Computed values

formula; space group; functional; remark; result; lab value
CaLa3P2Se2; R-3m; r²SCAN; -; net spin moment 0.00 Bohr magnetons per atom; -
LaFe2P2; I4/mmm; PBE; -; formation energy -1.00 eV per atom; -
MgHfBi; I4/mmm; r²SCAN; -; net spin moment 0.00 Bohr magnetons per atom; -
NaLi2VO4; Pmn21; r²SCAN+rVV10; -; formation energy -2.51 eV per atom; -
ThAsPo3; P4/nmm; r²SCAN+rVV10; -; calculated energy gap 0.00 eV; -
Mg3SnTe; P3m1; r²SCAN+rVV10; -; net spin moment 0.00 Bohr magnetons per atom; -
CsTa(BO3)2; R3m; r²SCAN; without LO-TO splitting; highest phonon wavenumber at q = 0 (without LO–TO splitting) 1229 cm⁻¹; -
CsN3·H2O; Pnma; r²SCAN; -; net spin moment 0.00 Bohr magnetons per atom; -
ThSnB; P63/mmc; PBE; -; "crystal density 9.65 g cm⁻³; E_compound − E_competing phases 597 meV/atom; atomization energy per atom 5.22 eV per atom; N(EF) 0.79 per eV per atom"; -
SnGeTe2; R3m; r²SCAN+rVV10; -; "min ω_opt(Γ) 52 cm⁻¹; max. Gamma-point phonon frequency (incl. LO/TO splitting) 192 cm⁻¹"; -
Na2SO4; C2; r²SCAN; -; "crystal density 2.48 g cm⁻³; atomization energy per atom 4.25 eV per atom"; "Na2SO4 (Fddd): cohesive energy 687.7 kcal/mol, or 4.26 eV per atom (standard atomization enthalpy); Na2SO4 (thenardite, Fddd): density 2.7 g/cm³ (specific gravity)"
NaLaGeSe4; P21; r²SCAN; -; net spin moment 0.00 Bohr magnetons per atom; -
YAgSb2; P4/nmm; linear response in PBEsol; -; λ 0.35; -
tetragonal KHF2; -; HSE06; -; calculated energy gap 9.53 eV; -
InBi; P4/nmm; isotropic Eliashberg theory in PBEsol; -; superconducting transition temperature from isotropic Eliashberg theory 0.0 K; -
TlSbP2Se6; P21; r²SCAN+rVV10; -; "crystal density 5.29 g cm⁻³; E_compound − E_competing phases -18 meV/atom; atomization energy per atom 3.11 eV per atom"; -